DFT results

| Compound | Case | Theory | Remark | Result |
|---|---|---|---|---|
| amorphous SiO2 surface model (OH coverage = 4.1 nm⁻²) | band of the bend of OH bonded to Mo and Si (one mode per cell) at the reacting site before the step O-H* + O-MoCl4* → (O)2MoCl3* + HCl (earlier: MoCl5 binds at O-H and loses Cl as HCl), 1.5 nm² cell | r²SCAN+rVV10 | not checked against measurements; one small patch, and a learned potential made the glass | IIR per cell (E ⊥ surface) 57 km/mol |
| NH3 on hydroxylated α-Al2O3 (0001) with 5.1 on-top OH and 5.1 bridging OH groups per nm² | coverage 0.73 per nm², intact | r²SCAN+rVV10 | at best metastable, as a reacted form is lower in r2SCAN+rVV10; a bond of the surface opens | shortest N(adsorbate)-Al(surface) bond length 2.07 Å; shortest N-H···O hydrogen bond length, from adsorbate H to acceptor O 2.22 Å; largest change in N-H bond length on adsorption 0.017 Å |
| W at the Σ13 (510)[001] symmetric tilt grain boundary in bcc Mo | substituting for Mo 3.0 Å from the boundary plane, one solute atom per 0.76 nm² | r2SCAN | this method missed its lab check | segregation energy relative to a substitutional site in bulk Mo (negative = favorable segregation) 0.04 eV |
| amorphous mixed oxide of indium, gallium and zinc in the atomic proportions 3:1:2 | O atom (bonded to 3 In and 1 Zn; 3.56 Å from the defect) at an O vacancy (charge +2; the missing O was bonded to 3 In and 1 Zn; nearest metals Zn at 1.9 Å, In at 1.9 Å, In at 2.6 Å, In at 2.9 Å and In at 3.0 Å) | HSE06 on r²SCAN geometries | such values missed their lab check; a learned potential made the glass; the sign means little, as η is near 1 | ¹⁷O quadrupole coupling constant (C_Q) 2.34 MHz |